{"formula": "O vacancy with added H near the interface of monoclinic HfO2(001) on amorphous SiO2", "case": "0.6 angstroms inside the SiO2 (amorphous) from interface 1", "xc": "hybrid DFT (HSE06)", "remark": "one site in one model; a metastable level; the passivant doesn't stay bonded at the defect; a nearby site is lower; a lower state of another sort isn't counted; includes a wider rearrangement of the stack; this method missed its lab check", "E_t − E_V (+3/+2, m-HfO2) [eV]": 4.18}